Q: What does r2SCAN+rVV10 give for tetragonal ordered Hg0.4Cd0.4Zn0.2Se (I-4m2, tetragonal)?
A: The mean Bader charge (Hg) is 0.44 e, the mean Bader charge (Cd) is 0.80 e, the mean Bader charge (Zn) is 0.84 e and the mean Bader charge (Se) is -0.66 e.